Simulation summary

Compound	Symmetry	Case	Theory	Remark	Result
zinc blende AlN doped with 4.17% La on the cation sites	-	fully relaxed, single Al<sub>46</sub>La<sub>2</sub>N<sub>48</sub> SQS	LDA	not checked against measurements	unit-cell parameter a 4.389 angstrom
IrAl	Pm-3m	V_Ir–V_Al complex	r²SCAN + transition-state theory with r²SCAN vibrations	this method missed its lab check on diffusion in compounds; a lower path may exist	base-10 logarithm of the defect diffusivity in cm²/s at 300 °C -27.4
(0001)-oriented 4H-SiC with an otherwise H-saturated surface	-	reaction CH3* + H* → CH4(g) (recombinative desorption) at two neighbouring top atoms (Si-CH3 and Si-H), slab area 0.98 nm² per cell	rev-vdW-DF2//r²SCAN+rVV10	r2SCAN+rVV10 missed its lab check on barriers; a spin crossing wasn't calculated	reaction barrier 3.18 eV; backward activation energy from the adsorbed product complex 0.16 eV
a-HfO<sub>2</sub> with an OH site density of 6.7 sites/nm²	-	reaction [I]* + Hf(NMe2)4 → NMe2* + [I]Hf(NMe2)3 (Hf(NMe2)4 = tetrakis(dimethylamido)hafnium) at a full inhibitor layer of iodoethane (bound by EtI → C2H5* + I*; 1.7 per nm²), less one molecule per cell,, simulation cell cross-section 1.19 nm²	r²SCAN+rVV10	not checked against measurements; from a constrained structure, not a true saddle; one patch of a glass that a learned potential made; the constraint may raise the top	TS energy relative to separated reactants -0.31 eV; activation barrier from the adsorbed state 1.25 eV